Simulation summary

a-InGaZnO4 at a low density of 5.53 g/cm³, O atom (bonded to 1 In, 1 Ga and 1 Zn; 3.97 Å from the defect) at an O vacancy holding two H (charge 0; as two H on metals; the missing O was bonded to 2 In and 1 Zn; nearest metals In at 2.0 Å, Zn at 2.1 Å, In at 2.1 Å, Zn at 3.6 Å and Zn at 3.6 Å) / LAK on r²SCAN geometries (remark: such values missed their lab check; a learned potential made the glass) / quadrupole coupling C_Q of ¹⁷O: 4.88 MHz
amorphous Ga-Zn oxide (Ga:Zn = 5:1), O atom (bonded to 3 Ga at 1.84 to 1.89 Å), defect-free, quenched sample 2 / DFT-r2SCAN (remark: such values missed their lab check; a learned potential made the glass) / quadrupole coupling C_Q of ¹⁷O: 6.41 MHz / field-gradient asymmetry η: 0.12
amorphous mixed oxide of indium, gallium and zinc in the atomic proportions 1:3:6, O atom (bonded to 2 Ga and 2 Zn; 3.45 Å from the defect) at interstitial H (charge -1; as a hydroxyl; nearest metals Zn at 2.3 Å, Zn at 2.4 Å, Ga at 2.4 Å, Zn at 2.7 Å and Zn at 2.9 Å) / DFT-r2SCAN (remark: such values missed their lab check; a learned potential made the glass; metals trap two of the electrons, and in HSE06 such forms are almost never as stable as charge +1) / quadrupole coupling C_Q of ¹⁷O: 2.00 MHz / field-gradient asymmetry η: 0.85
amorphous mixed oxide of indium, gallium and zinc in the atomic proportions 3:2:1, O atom (bonded to 2 In and 1 Ga at 1.94 to 2.07 Å), no defects, quench #2 / LAK on r²SCAN geometries (remark: such values missed their lab check; a learned potential made the glass) / quadrupole coupling C_Q of ¹⁷O: 5.50 MHz
amorphous mixed oxide of indium, gallium and zinc in the atomic proportions 1:2:1, O atom (bonded to 2 In and 1 Ga; 3.18 Å from the defect) at an O vacancy (charge +2; the missing O was bonded to 3 In; nearest metals In at 2.3 Å, In at 2.5 Å, In at 2.7 Å, Ga at 3.3 Å and Ga at 3.9 Å) / LAK on r²SCAN geometries (remark: such values missed their lab check; a learned potential made the glass) / quadrupole coupling C_Q of ¹⁷O: 5.05 MHz
amorphous In-Ga-Zn oxide (In:Ga:Zn = 4:1:1), O atom (bonded to 1 In, 2 Ga and 1 Zn; 2.73 Å from the defect) at an O vacancy (charge +2; the missing O was bonded to 2 In and 2 Zn; nearest metals In at 2.0 Å, Zn at 2.4 Å, In at 2.7 Å, Zn at 2.8 Å and In at 3.4 Å) / HSE06 on r²SCAN geometries (remark: such values missed their lab check; a learned potential made the glass; includes a lasting rearrangement of the glass) / quadrupole coupling C_Q of ¹⁷O: 1.98 MHz
amorphous mixed oxide of indium, gallium and zinc in the atomic proportions 4:2:3, O atom (bonded to 2 In and 2 Zn; 3.59 Å from the defect) at an O vacancy holding one H (charge -1; as H on metal; the missing O was bonded to 2 In and 2 Ga; nearest metals In at 1.5 Å, Zn at 1.7 Å, In at 2.3 Å, Ga at 2.8 Å and Ga at 3.7 Å) / HSE06 on r²SCAN geometries (remark: such values missed their lab check; a learned potential made the glass; metals trap two of the electrons, and in HSE06 such forms are almost never as stable as charge +1) / quadrupole coupling C_Q of ¹⁷O: -2.27 MHz
amorphous In-Ga oxide (In:Ga = 3:1), O atom (bonded to 3 In and 1 Ga; 2.72 Å from the defect) at an O vacancy holding two H (charge 0; as two H on metals; the missing O was bonded to 1 In and 2 Ga; nearest metals Ga at 1.9 Å, Ga at 2.0 Å, In at 2.3 Å, In at 3.2 Å and Ga at 3.2 Å) / LAK on r²SCAN geometries (remark: such values missed their lab check; a learned potential made the glass) / quadrupole coupling C_Q of ¹⁷O: -2.78 MHz
amorphous In-Zn oxide (In:Zn = 1:1), O atom (bonded to 3 In and 1 Zn; 3.79 Å from the defect) at interstitial H (charge +1; as a hydroxyl; nearest metals Zn at 2.4 Å, In at 2.5 Å, Zn at 2.6 Å, In at 2.6 Å and In at 2.7 Å) / LAK on r²SCAN geometries (remark: such values missed their lab check; a learned potential made the glass) / quadrupole coupling C_Q of ¹⁷O: 1.98 MHz
amorphous mixed oxide of indium, gallium and zinc in the atomic proportions 1:3:2, O atom (bonded to 2 Ga and 2 Zn; to 2 Ga and 1 Zn without the defect; 3.13 Å from the defect) at an O vacancy holding one H (charge -1; as H on metal; the missing O was bonded to 1 In, 1 Ga and 1 Zn; nearest metals Zn at 1.8 Å, In at 2.3 Å, Ga at 2.8 Å, Zn at 3.2 Å and Ga at 3.5 Å) / DFT-r2SCAN (remark: such values missed their lab check; a learned potential made the glass; metals trap two of the electrons, and in HSE06 such forms are almost never as stable as charge +1; includes a lasting rearrangement of the glass) / quadrupole coupling C_Q of ¹⁷O: 4.34 MHz / field-gradient asymmetry η: 0.20
amorphous GaZnO_x (Ga/Zn = 1/2), O atom (of a hydroxyl; neighbours Zn at 1.89 Å (which has 4 O), Zn at 2.13 Å (6 O); H at 0.967 Å; 0.97 Å from the defect) at interstitial H (charge -1; as a hydroxyl; nearest metals Ga at 2.3 Å, Zn at 2.3 Å, Zn at 2.4 Å, Zn at 2.6 Å and Zn at 2.7 Å) / DFT-r2SCAN (remark: such values missed their lab check; a learned potential made the glass; metals trap two of the electrons, and in HSE06 such forms are almost never as stable as charge +1; includes a lasting rearrangement of the glass) / quadrupole coupling C_Q of ¹⁷O: -6.08 MHz / field-gradient asymmetry η: 0.74
amorphous In-Ga-Zn oxide (In:Ga:Zn = 1:1:2), O atom (bonded to 1 Ga and 2 Zn; 3.14 Å from the defect) at interstitial H (charge +1; as a hydroxyl; nearest metals Zn at 2.5 Å, Zn at 2.6 Å, Zn at 2.6 Å, Zn at 2.9 Å and Zn at 3.0 Å) / HSE06 on r²SCAN geometries (remark: such values missed their lab check; a learned potential made the glass; includes a lasting rearrangement of the glass) / quadrupole coupling C_Q of ¹⁷O: 4.83 MHz
amorphous mixed oxide of indium, gallium and zinc in the atomic proportions 3:1:2, O atom (bonded to 2 In and 2 Zn; 2.58 Å from the defect) at an O vacancy holding one H (charge -1; as H on metal; the missing O was bonded to 3 In and 1 Zn; nearest metals In at 1.7 Å, In at 2.1 Å, In at 2.5 Å, In at 2.7 Å and Zn at 3.7 Å) / DFT-r2SCAN (remark: such values missed their lab check; a learned potential made the glass; it may ionize in a larger cell; metals trap two of the electrons, and in HSE06 such forms are almost never as stable as charge +1) / quadrupole coupling C_Q of ¹⁷O: -0.96 MHz / field-gradient asymmetry η: 0.79
amorphous In2O3, O atom (bonded to 4 In; 3.23 Å from the defect) at interstitial H (charge -1; as a hydroxyl; nearest metals In at 2.6 Å, In at 2.7 Å, In at 2.8 Å, In at 2.9 Å and In at 3.0 Å) / LAK on r²SCAN geometries (remark: such values missed their lab check; a learned potential made the glass; metals trap two of the electrons, and in HSE06 such forms are almost never as stable as charge +1; includes a lasting rearrangement of the glass) / quadrupole coupling C_Q of ¹⁷O: 3.24 MHz
amorphous mixed oxide of indium, gallium and zinc in the atomic proportions 1:4:1, O atom (bonded to 1 In and 2 Ga; 3.92 Å from the defect) at an O vacancy (charge +2; the missing O was bonded to 3 Ga; nearest metals Ga at 2.0 Å, Ga at 2.1 Å, Ga at 2.2 Å, Ga at 2.9 Å and Ga at 3.5 Å) / DFT-r2SCAN (remark: such values missed their lab check; a learned potential made the glass; includes a lasting rearrangement of the glass) / quadrupole coupling C_Q of ¹⁷O: 4.88 MHz / field-gradient asymmetry η: 0.49
amorphous InGaO_x (In/Ga = 1/1), O atom (bonded to 1 In and 2 Ga at 1.83 to 2.27 Å), no defects, quench #3 / DFT-r2SCAN (remark: such values missed their lab check; a learned potential made the glass) / quadrupole coupling C_Q of ¹⁷O: 5.44 MHz / field-gradient asymmetry η: 0.73